Computed values

Within r²SCAN, AgAuCa₂O₁₂Ti₄ (space group P4₂/nmc, No. 137) is found to have an E_form of -2.72 eV/atom.

Cs5NiO2(O2)2 (space group P-1) was studied in r2SCAN+U, where its E_form equals -1.19 eV/atom.

Within r2SCAN+U, Ni11O12 (space group P-3m1) is found to have an E_form of -1.15 eV/atom.

Within r²SCAN, LiMgMoN₄Y (space group Pc, No. 7) is found to have an E_form of -1.11 eV/atom.

Within r²SCAN, Ba2SiSb4 (space group I-42d) is found to have an E_form of -0.69 eV/atom.

Within r²SCAN, S₃SbY (space group Pnma, No. 62) is found to have an E_form of -1.30 eV/atom.

MnRuSiV (space group F-43m, No. 216) was studied in r²SCAN, where its E_form equals -0.54 eV/atom.

Within r²SCAN, Mn₃Ti (space group Fm-3m, No. 225) is found to have an E_form of -0.03 eV/atom.